Computed values

Cu1 In2 Na1 O4 in P-3m1, no. 164 | DFT-HSE06 | computed bandgap: 1.61 eV
AgBiI4 in Imma | r²SCAN+rVV10 (remark: without LO-TO splitting) | highest optical phonon frequency at Γ: 136 cm⁻¹
H2 K1 Rb1 in R-3m, no. 166 | DFT-r2SCAN | E_form: -0.27 eV atom⁻¹
Cu2HgO4 in I41/a | DFT-r2SCAN | magnetization M: 0.00 Bohr magnetons per atom
In1 Se2 Tl1 in Fd-3m, no. 227 | derived from perturbation theory for the dielectric response (r²SCAN) | largest principal refractive index: 3.85 | ⟨Z*⟩(In): 4.87 e
monoclinic Ga2O3 | DFT-r2SCAN | high-frequency dielectric constant ε_∞: 3.76; vs experiment: electronic permittivity 3.57 (β)
CsCl-type MgRh | DFT-PBEsol | E_form: -0.38 eV atom⁻¹
Br1 Ce1 N1 in P4/nmm, no. 129 | DFT-HSE06 | computed bandgap: 2.52 eV